Ga(iPr)3 adsorbed on α-cristobalite SiO2(101) with 4.9 single silanols per nm² (coverage 0.61 per nm², intact) was studied in r2SCAN+rVV10 (remark: this method missed its lab check), where its Ead (negative values indicate attraction to the surface) equals -1.07 eV.
atomic Cl adsorbed on Si(111), with one Cl on each top Si atom (coverage of 0.87 nm⁻²) was studied in rev-vdW-DF2//r2SCAN+rVV10 (remark: not checked against measurements; a bond of the surface opens), where its Ead (negative values indicate attraction to the surface) equals -0.48 eV and its adsorption energy using one-half the total energy of free Cl2 as the zero equals 0.93 eV.
NH2 on the fluorinated (001) surface of monoclinic HfO2 carrying 7.6 bridging F atoms per nm² (intact molecule, surface coverage 0.95 nm^-2) was studied in ωB97M-V//r2SCAN+rVV10 (remark: not checked against measurements; one of several forms of this termination; the surface is metastable, as it has a lower form), where its Ead (negative values indicate attraction to the surface) equals -1.34 eV.
Within HSE06-D3//r2SCAN+rVV10, SiI4 adsorbed on the clean α-Al2O3(0001) surface (intact molecule, surface coverage 0.73 nm^-2) (remark: not checked against measurements; at best metastable, as a reacted form is lower in r2SCAN+rVV10) is found to have an Ead (negative values indicate attraction to the surface) of -1.50 eV.